First-principles data

Q: What does GGA-PBEsol give for NbCu7 (Fm-3m)?
A: The energy of formation is 0.23 eV/atom.

Task: estimate the r2SCAN meta-GGA result for SrV2O6 (P-31m).
Answer: energy of formation -2.79 eV/atom

Task: estimate the rSCAN result for FeAu (Pm-3m) (remark: not the ground state; doubtful: it includes the strain energy of another functional's geometry).
Answer: energy of formation 0.25 eV/atom

Q: What does vdW-DF give for Nb3WPt8 (Immm) (remark: doubtful: it includes the strain energy of another functional's geometry)?
A: The energy of formation is -0.54 eV/atom.

Q: What does PET-MAD-S 1.6+D3(BJ) (machine-learned potential) give for AlGaN2 (P3m1) (P3m1 order with 12% unlike pairs)?
A: The energy of formation is -1.20 eV/atom.

Task: estimate the r2SCAN+SOC result for Ag9Zn (Pmmm).
Answer: energy of formation 0.00 eV/atom

Q: What does PET-OMat-S (machine-learned potential) give for Y5CoAu4 (P4/mmm)?
A: The energy of formation is -0.73 eV/atom.

Q: What does MACE-MPA-0 (machine-learned potential) give for MoRh2Co (Cmcm)?
A: The energy of formation is -0.15 eV/atom.

Q: What does MS1 give for Mg2SnCdSe4 (C2/m) (remark: doubtful: it includes the strain energy of another functional's geometry)?
A: The energy of formation is -0.82 eV/atom.

Q: What does r2SCAN+D3(BJ)-ATM give for SrCaV2O7 (C2)?
A: The energy of formation is -3.02 eV/atom.

Q: What does SevenNet-0 (machine-learned potential) give for PbHfS3 (Pm-3m)?
A: The energy of formation is -0.98 eV/atom.

Q: What does SevenNet-l3i5 (machine-learned potential) give for NaYZn2Ga2 (P-3m1)?
A: The energy of formation is -0.33 eV/atom.

Q: What does MACE-MPA-0 (machine-learned potential) give for BaCu2S4 (I41/a)?
A: The energy of formation is -0.61 eV/atom.

Q: What does HSE06 hybrid DFT give for Gd2Si2O7 (C2/m)?
A: The energy of formation is -3.31 eV/atom.

Q: What does HSE06+D3(BJ) give for CuIrI6 (C2/m) (remark: doubtful: it includes the strain energy of another functional's geometry)?
A: The energy of formation is -0.42 eV/atom.

Q: What does TPSS give for Hf3Zr3CoBi2 (P-62m) (remark: doubtful: it includes the strain energy of another functional's geometry)?
A: The energy of formation is -0.38 eV/atom.

Task: estimate the r2SCAN+rVV10 result for Hf3TaSe7Te (P3m1).
Answer: energy of formation -1.32 eV/atom

Task: estimate the N12 result for ZrPo (P63/mmc).
Answer: energy of formation -0.27 eV/atom

Q: What does MACE-MPA-0 (machine-learned potential) give for Sr2SiH8 (C2/m)?
A: The energy of formation is -0.29 eV/atom.

Task: estimate the MACE-MPA-0 (machine-learned potential) result for Ni7AgIn4 (Imm2).
Answer: energy of formation 0.02 eV/atom

Q: What does MACE-MPA-0 (machine-learned potential) give for CuRhSnSe4 (Imma)?
A: The energy of formation is -0.36 eV/atom.

Task: estimate the r2SCAN meta-GGA result for TaMnIr6 (P4/mmm).
Answer: energy of formation -0.49 eV/atom

Task: estimate the GGA-PBEsol result for TiTaCu5Pt (Pmm2).
Answer: energy of formation -0.05 eV/atom

Task: estimate the DFT-LDA result for CsRbLa2O4 (P-6m2).
Answer: energy of formation -2.88 eV/atom

Q: What does GGA-PBEsol give for Cu2HgSiSe2Te2 (Aem2)?
A: The energy of formation is -0.14 eV/atom.

Q: What does RPA@PBEsol give for Mn2FeSn (P4/mmm) (remark: doubtful: it includes the strain energy of another functional's geometry)?
A: The energy of formation is 0.05 eV/atom.

Task: estimate the r2SCAN meta-GGA result for W3NbAl2N2 (P3m1).
Answer: energy of formation -0.23 eV/atom

Task: estimate the GGA-PBEsol result for Sr3Pd3Ga2Sn (Ima2).
Answer: energy of formation -0.65 eV/atom

Q: What does HSE06 hybrid DFT give for LaZnAl2Si (I4mm) (remark: doubtful: it includes the strain energy of another functional's geometry)?
A: The energy of formation is -0.48 eV/atom.

Q: What does PET-OMat-S (machine-learned potential) give for CrAg3Te4 (Ima2)?
A: The energy of formation is -0.02 eV/atom.

Q: What does SCAN give for Ga3BP4 (Amm2) (remark: doubtful: it includes the strain energy of another functional's geometry)?
A: The energy of formation is -0.29 eV/atom.

Q: What does r2SCAN+rVV10 give for HfTa2SnSe8 (P2/m)?
A: The energy of formation is -0.94 eV/atom.